{"formula": "CH3 added to a Si dangling bond backed by two N and one O, near the interface between Si4O5N2 and the (001) face of Si", "case": "at a depth of 1.9 Å in amorphous Si4O5N2 from interface 1", "xc": "r2SCAN", "remark": "one site in one model; the site was built around H, so may be tight; a lower structure may be missing; not checked against measurements", "binding energy (positive if bound) relative to a free CH3 radical (charge 0 before and after) [eV]": 3.60, "binding energy (positive if bound) relative to a free CH3 radical (Fermi level at the VBM of Si) [eV]": 2.91, "binding energy (positive if bound) relative to a free CH3 radical (Fermi level at mid-gap of Si) [eV]": 3.29, "binding energy (positive if bound) relative to a free CH3 radical (Fermi level at the CBM of Si) [eV]": 3.60}